adsorbed CF2 on CH3-terminated amorphous SiO2, with 4.1 CH3 per nm² bonded to surface Si, coverage 0.69 per nm², intact by r2SCAN+rVV10 (remark: one small patch, and a learned potential made the glass; at best metastable, as a reacted form is lower in r2SCAN+rVV10) → closest-contact distance between adsorbate C and surface O atoms not bonded to each other 2.84 Å, largest change in C-F bond length on adsorption -0.004 Å